{"formula": "zinc-blende GeSi", "case": "Pt_Si", "xc": "DD-RSH-CAM", "shortest Pt–Ge bond length, q = +1 [angstrom]": 2.43, "magnitude of the Pt displacement from its lattice site for defect charge +1 [angstrom]": 0.03, "shortest Pt–Ge bond length, q = 0 [angstrom]": 2.37, "magnitude of the Pt displacement from its lattice site for defect charge 0 [angstrom]": 0.21, "shortest Pt–Ge bond length, q = -1 [angstrom]": 2.37, "magnitude of the Pt displacement from its lattice site for defect charge -1 [angstrom]": 0.19}
{"formula": "a-In–Ga–Zn–O with cation ratio In:Ga:Zn = 1:2:1", "case": "O atom (bonded to 3 In and 1 Zn; 3.88 Å from the defect) at an O vacancy (charge 0; the missing O was bonded to 1 In, 1 Ga and 1 Zn; nearest metals Ga at 1.6 Å, Zn at 1.8 Å, In at 2.0 Å, Zn at 3.4 Å and Ga at 3.5 Å)", "xc": "DFT-r2SCAN", "remark": "not checked against measurements; a learned potential made the glass; with the core hole its sign may differ", "initial-state oxygen 1s core-electron binding energy minus its mean value in the film without defects [eV]": 0.26, "O 1s BE shift (initial state only, same atom, defective minus pristine) [eV]": -0.02}